Calculated properties

gas-phase dissociative ionization e⁻ + CrO2H(NMe2) → CrO2(NMe2)⁺ + H + 2 e⁻ / CCSD(T)//ωB97X-D3(BJ) (remark: not checked against measurements; some of this molecule's thresholds have a large triples correction) / thermochemical threshold energy at 0 K: 11.64 eV
(0001) surface of β-Si₃N₄ bearing 6.0 NH₂ and 6.0 NH per square nanometer, band of the Si-N stretch of NH2 bonded to Hf and Si (the lower in wavenumber of 2 such; 2 modes per cell) at the reacting site before the step N-HfCl2(NH2)* + NH3 → N-HfCl(NH2)2* + HCl (earlier: HfCl4 binds at N-H and loses Cl as HCl, then NH3 replaces the grafted group's Cl with NH2, releasing HCl), computational cell 1.5 nm² in area / rev-vdW-DF2 / mean length of the stretching bonds: 1.783 Å